Calculated properties

- the gas-phase dissociative electron attachment e⁻ + InBrI → InI⁻ + Br: CCSD(T)//ωB97X-D3(BJ) (remark: not checked against measurements) minimum energy thermochemically required for the reaction at 0 K 0.79 eV
- the gas-phase dissociative ionization e⁻ + GaH2I → GaH2⁺ + I + 2 e⁻: B2GP-PLYP-D3(BJ)//ωB97X-D3(BJ) (remark: not checked against measurements) minimum energy thermochemically required for the reaction at 0 K 10.27 eV
- gas-phase dissociative ionization e⁻ + Sr(allyl)2 → Sr(allyl) + allyl⁺ + 2 e⁻: PBE0-D3(BJ)//ωB97X-D3(BJ) (remark: not checked against measurements) minimum energy thermochemically required for the reaction at 0 K 10.50 eV
- the gas-phase ion-pair formation e⁻ + GeH2(NHMe2) → GeH2⁻ + HNMe2⁺ + e⁻: B2GP-PLYP-D3(BJ)//ωB97X-D3(BJ) (remark: not checked against measurements) minimum energy thermochemically required for the reaction at 0 K 8.39 eV